Calculated properties

A surface Hf atom (bonded to 6 O, and to N of the adsorbate; 1.1 Å below the adsorbate-free surface's top heavy atom) beside reacted Sn(NMe2)4 (turned into C8H25N4Sn (with H from the slab, on Hf and O)) on hydroxylated (001) face of monoclinic-phase HfO2 bearing 7.6 bridging OH groups per square nanometer (at a coverage of 0.95/nm²) was studied in HSE06 ΔSCF on r2SCAN+rVV10 geometries (remark: its lab check passed, but had no case like this; its calibration, in a metal, may not carry over; other products may be lower; less sure for a transition metal in a compound), where its EB(Hf 4f7/2) (adsorbate-free surface E_vac = 0, calibrated to one experimental line) equals 21.48 eV.